We ran r2SCAN with HSE06 band edges on wurtzite GaAs (P63mc) and found that its p type limit above valence band is -0.96 eV and its n type limit below conduction band is -0.24 eV.

We ran r²SCAN on the W2MnB2(110) surface (P4/mbm, #127) (half a plane of B termination above W) and found that its work function is 4.7 eV.

When the (001) face of MnPt (platinum manganese) (P4/mmm, #123) (half a plane of Mn termination above Pt) is calculated with r²SCAN, the moment within spheres of topmost atoms (Mn) is 4.20 μB.

When neutral V(Fe) in Ba2FeWO6 (R-3m, #166) (Fe-rich conditions) is calculated with r2SCAN+U, the defect formation energy is 0.6 eV.

We ran r2SCAN+rVV10 with HSE06 band edges on Se(As) in Sr3Si2As4 (C2/c, #15) (at (0.24, 0.43, 0.25), Wyckoff 8f, defect E_form minimized over allowed chemical potentials) and found that its formation energy with Fermi level at valence band top (charge +1) is -0.12 eV, its formation energy with Fermi level at valence band top (charge 0) is 1.35 eV and its formation energy with Fermi level at valence band top (charge -1) is 3.14 eV.

When La(Ba) in Ba7Zr(BO3)6 (R-3, #148) (Wyckoff position 3a (0, 0, 0)) is calculated with r2SCAN with HSE06 band edges (remark: further charges may be stable), the transition level above valence band (+1/0) is 4.36 eV and the transition level below conduction band (+1/0) is 1.39 eV.

We ran r²SCAN on the La3NiSi3(011) surface (Imm2, #44) (La termination above Si and Ni and, on the other side, La termination above La, Si and Si) and found that its mean surface energy is 1.34 J/m² and its mean tensile surface stress averaged over directions is 1.3 N/m.

When ZnTi3N2 (P63/mmc, #194) is calculated with r²SCAN, the volume is 12 Å³/atom.

We ran HSE on V(N) in Si2(CN2)N2 (Aea2, #41) (8b site (0.03, 0.09, 0.06)) (remark: further charges may be stable) and found that its emission width at 300 K (hole capture at charge 0) is 0.84 eV.

When Bi3InTe6 (R3m) is calculated with r2SCAN+rVV10, the energy of formation is -0.3 eV/atom.

We ran r2SCAN+rVV10 on BiInSn2S5 (Cmc21) and found that its nearest neighbours (In–S) is 2.42 Å, its nearest neighbours (Sn–S) is 2.69 Å and its nearest neighbours (Bi–S) is 2.72 Å.

When the (101) surface of BiAsO4 (I41/a) (ending in Bi over O) is calculated with r²SCAN, the surface energy is 0.6 J/m2.